Calculated properties

According to r2SCAN, Tb$_{2}$Ir$_{2}$Ge (space group C2/c) has an enthalpy of formation of -0.97 eV per atom.
According to r2SCAN, Sr$_{3}$Ga$_{2}$O$_{6}$ (space group P1) has a cell volume per atom of 16.2 Å³/atom.
According to r2SCAN+rVV10, K$_{2}$MgSe$_{2}$ (space group Ibam) has a cell volume per atom of 30.4 Å³/atom.
At the r2SCAN+U level, LiMn3O(PO4)3 (space group P21/m) shows a cell volume per atom of 11.5 Å³/atom.
According to r2SCAN+rVV10, a Cu$_{2}$PdTe$_{6}$(010) slab (space group P2$_{1}$/c) has an electron work function of 4.83 eV.
At the r2SCAN+U level, Ba4Sr2Gd2Co4O15 (space group Cc) shows a K$_{0}$ of 100 GPa.
According to r2SCAN, a beryllium interstitial defect (Be$_{i}$) in LaPd$_{2}$Al$_{10}$ (space group Fmmm) (remark: sensitive to the k-mesh) has an E$_{b}$ of one added Be atom of -1.39 eV.
At the r2SCAN level, the (11-20) surface of Ti3MoIr2 (space group P-3m1) shows a γ$_{surf}$ of 2.77 J m⁻².
According to r2SCAN, Ti$_{2}$TaC$_{3}$ (space group Immm) has a magnetic moment per atom of 0.00 μ_B/atom.
At the r2SCAN level, Ru$_{5}$Rh (space group Cm) shows a K$_{0}$ of 330 GPa.
At the DD-r2SCANH level, α-P4S3 (space group Pnma) shows a difference between the lowest direct and fundamental band gaps (E$_{dir}$ − E$_{g}$) in DD-r2SCANH of 0.01 eV.
Experiment gives Co3S4 (Fd-3m) a density of 4.86 g/cm³ (linneite, cubic). According to r2SCAN, Co3S4 (space group Fd-3m) has a calculated density of 4.81 g cm⁻³, a formation energy ΔE$_{cp}$ relative to the most competing phases of -43 meV per atom and an E$_{coh}$ per atom of 4.25 eV per atom.
In the lab, MgAl2O4 (Fd-3m) shows a refractive index of 1.72 (mean index). According to an independent-particle absorption spectrum (r2SCAN, shifted to HSE06's gap), normal spinel magnesium aluminium oxide (gap: HSE06, wavelength: 589, thickness: 500) has a calculated energy of the absorption threshold above the fundamental gap of 0.01 eV, a RI at 589 nm of 1.68 and a Δn at 589 nm of 0.000.
According to r2SCAN, Y$_{4}$AgS$_{2}$ (space group R-3m) has a cell volume per atom of 24.8 Å³/atom.
According to r2SCAN, a half-Heusler LiMgP(110) slab (space group F-43m) has a γ$_{surf}$ of 0.85 J m⁻².
According to r2SCAN, a Mg$_{2}$Ag$_{6}$Ga$_{3}$(1-10) slab (space group P-1) has a γ$_{surf}$ of 0.90 J m⁻².
At the the study of a defect (r2SCAN, against HSE06's band edges) level, a cadmium interstitial defect (Cd$_{i}$) in ordered Sn$_{0.75}$Ge$_{0.25}$O$_{2}$ (space group Immm) shows a defect formation enthalpy at mid-gap E$_{F}$ under the growth conditions most favourable to the defect of 1.47 eV and a formation energy of the interstitial with the Fermi level at midgap, referenced to the pure element of 1.41 eV.
At the r2SCAN+rVV10 level, La2PtGe (space group P21/m) shows a calculated density of 8.60 g cm⁻³, a formation energy ΔE$_{cp}$ relative to the most competing phases of 39 meV per atom, an E$_{coh}$ per atom of 5.74 eV per atom and a D(E$_{F}$) of 0.32 per eV per atom.
According to the RPA on parting layers (on PBEsol's orbitals, with r2SCAN+rVV10's spacing and relaxation), BaPbI4 (space group C2/m) has an ACFDT-RPA exfoliation energy E$_{exf}$ of 8.2 meV Å⁻².
At the RPBE level, the (311) surface of Zr5O2N (space group C2/c) shows a RPBE ΔE$_{ads}$(*H) of -1.07 eV.
At the LDA level, a B27 hafnium monoboride(102) slab shows an electron work function of 4.31 eV.
At the r2SCAN+rVV10 level, Sc$_{5}$Sb$_{4}$Se (space group Immm) shows a cell volume per atom of 24.2 Å³/atom.
According to r2SCAN, Cu$_{3}$SiSe$_{4}$ (space group I-42m) has a minimum site-exchange energy of two unlike atoms of 1.08 eV.
At the HSE06 level, NaAlTe2 (space group I4/mcm) shows a calculated E$_{gap}$ of 2.06 eV.